{"compound": "Hf3V2Ge3", "space_group": "P63/mcm", "method": "r2SCAN", "ρ [g/cm^3]": 10.52, "formation energy ΔE_cp relative to the most competing phases [meV/atom]": 6, "cohesive energy [eV atom⁻¹]": 5.70, "Fermi-level density of states [per eV per atom]": 0.38}
{"compound": "Lu7Nb8VC16", "space_group": "P-1", "system": "compare: mixture", "method": "LDA", "V_LDA [Å3/atom]": 11.65, "LDA formation energy [eV atom⁻¹]": -0.597}